First-principles data

| Crystal | System | Theory | Remark | Lower-bound log₁₀ uptake-rate ratio, TiN(100)/SiO2, at 150 °C | Lower-bound log₁₀ uptake-rate ratio, TiN(100)/SiO2, at 250 °C | Lower-bound log₁₀ uptake-rate ratio, TiN(100)/SiO2, at 350 °C | log10 of the TiN(100)/SiO2 uptake rate ratio, upper limit, at 150 °C | log10 of the TiN(100)/SiO2 uptake rate ratio, upper limit, at 250 °C | log10 of the TiN(100)/SiO2 uptake rate ratio, upper limit, at 350 °C |
|---|---|---|---|---|---|---|---|---|---|
| bare TiN(100) versus amorphous SiO2 with 4.1 OH per nm² | initial uptake of (1-ethyl-1,4-cyclohexadiene)(ethylbenzene)ruthenium with no inhibitor, precursor at 10 Pa | transition-state theory on rev-vdW-DF2//r²SCAN+rVV10 (no better than guessing on published processes) | this method missed its lab check on sticking probabilities; first steps on ideal surfaces, not a film's selectivity; one patch of a glass that a learned potential made; the limits are for a further step that takes 1 s or no time; the reference surface relaxed to a lower form; the slab has a lower form; this approach missed its lab check on selectivity; uptake on SiO2 is rough; uptake on TiN(100) may be too low | -10.2 | -8.2 | -6.7 | -4.1 | -0.4 | 0.4 |